| formula | symmetry | functional | result |
|---|---|---|---|
| SrCaPd$_2$ | P4/mmm | r²SCAN | interband ε2 (3 eV) 5.9; interband ε2 (5 eV) 3.9 |
| Ru$_2$ZrSn | P4/mmm | r²SCAN | interband ε2 (0.5 eV) 45; interband ε2 (0.75 eV) 25; interband ε2 (1 eV) 19; interband ε2 (1.25 eV) 19; interband ε2 (1.5 eV) 20; interband ε2 (2 eV) 19 |
| MgZnSi | Pnma | r²SCAN | interband ε2 (3 eV) 45; interband ε2 (5 eV) 5.5 |
| AgIn$_2$Ga | Amm2 | r²SCAN | interband ε2 (0.5 eV) 65; interband ε2 (0.75 eV) 81; interband ε2 (1 eV) 63; interband ε2 (1.25 eV) 51; interband ε2 (1.5 eV) 35; interband ε2 (2 eV) 18 |
| Sb$_2$Se | C2/m | r²SCAN+rVV10 | interband ε2 (0.5 eV) 51; interband ε2 (0.75 eV) 45; interband ε2 (1 eV) 46; interband ε2 (1.25 eV) 54; interband ε2 (1.5 eV) 34; interband ε2 (2 eV) 28 |
| La$_2$Pd$_3$PtZn$_4$ | P-4m2 | r²SCAN | interband ε2 (3 eV) 9.1; interband ε2 (5 eV) 4.8 |
| Y$_6$PN$_2$S$_2$ | C2/m | r²SCAN | interband ε2 (3 eV) 5.4; interband ε2 (5 eV) 6.1 |
| SrPt2B | P6222 | r²SCAN | interband ε2 (0.5 eV) 77; interband ε2 (0.75 eV) 28; interband ε2 (1 eV) 19; interband ε2 (1.25 eV) 28; interband ε2 (1.5 eV) 23; interband ε2 (2 eV) 15 |
| Cr2As | P-62m | r²SCAN | interband ε2 (3 eV) 14; interband ε2 (5 eV) 8.9 |
| Ti$_2$FeNi | P4/mmm | r²SCAN | interband ε2 (0.5 eV) 23; interband ε2 (0.75 eV) 21; interband ε2 (1 eV) 24; interband ε2 (1.25 eV) 21; interband ε2 (1.5 eV) 19; interband ε2 (2 eV) 20 |
| Y2Pt7Al12 | P-6 | r²SCAN | interband ε2 (3 eV) 13; interband ε2 (5 eV) 8.2 |
| V$_4$Cr$_3$Pt | P4/mmm | r²SCAN | interband ε2 (0.5 eV) 69; interband ε2 (0.75 eV) 44; interband ε2 (1 eV) 38; interband ε2 (1.25 eV) 32; interband ε2 (1.5 eV) 31; interband ε2 (2 eV) 27 |
| Ta$_2$InB | P6$_3$/mmc | r²SCAN | interband ε2 (0.5 eV) 27; interband ε2 (0.75 eV) 33; interband ε2 (1 eV) 29; interband ε2 (1.25 eV) 26; interband ε2 (1.5 eV) 22; interband ε2 (2 eV) 16 |
| Cu$_2$SnO$_3$ | Imm2 | r²SCAN | interband ε2 (0.5 eV) 12; interband ε2 (0.75 eV) 7.4; interband ε2 (1 eV) 9.3; interband ε2 (1.25 eV) 9.1; interband ε2 (1.5 eV) 6.6; interband ε2 (2 eV) 4.4 |
| SrNiRhSb$_2$ | P4/nmm | r²SCAN | interband ε2 (3 eV) 6.0; interband ε2 (5 eV) 7.9 |
| MgIr$_4$Zn$_8$ | I4/mmm | r²SCAN | interband ε2 (0.5 eV) 18; interband ε2 (0.75 eV) 12; interband ε2 (1 eV) 9.6; interband ε2 (1.25 eV) 8.5; interband ε2 (1.5 eV) 7.5; interband ε2 (2 eV) 6.2 |
| La$_4$PS$_3$ | I4/mmm | r²SCAN+rVV10 | interband ε2 (0.5 eV) 6.5; interband ε2 (0.75 eV) 1.6; interband ε2 (1 eV) 1.0; interband ε2 (1.25 eV) 0.95; interband ε2 (1.5 eV) 0.82; interband ε2 (2 eV) 1.2 |
| BaSr$_2$SnN | P4/mmm | r²SCAN+rVV10 | interband ε2 (0.5 eV) 14; interband ε2 (0.75 eV) 6.8; interband ε2 (1 eV) 3.4; interband ε2 (1.25 eV) 1.7; interband ε2 (1.5 eV) 1.0; interband ε2 (2 eV) 3.4 |
| CoRh$_3$ | Pm-3m | r²SCAN | interband ε2 (3 eV) 15; interband ε2 (5 eV) 5.2 |
| Sr3Ga2Ge4 | C2/m | r²SCAN | interband ε2 (0.5 eV) 26; interband ε2 (0.75 eV) 13; interband ε2 (1 eV) 8.3; interband ε2 (1.25 eV) 7.3; interband ε2 (1.5 eV) 7.9; interband ε2 (2 eV) 11 |
| TaZnAl | Amm2 | r²SCAN | interband ε2 (3 eV) 16; interband ε2 (5 eV) 11 |
| PrNi$_2$Sb$_2$ | P4/nmm | r²SCAN | interband ε2 (3 eV) 11; interband ε2 (5 eV) 8.6 |
| Ti$_8$IrSi$_2$ | C2/m | r²SCAN | interband ε2 (3 eV) 16; interband ε2 (5 eV) 8.7 |
| PtGe | P63/mmc | r²SCAN | interband ε2 (3 eV) 8.5; interband ε2 (5 eV) 9.3 |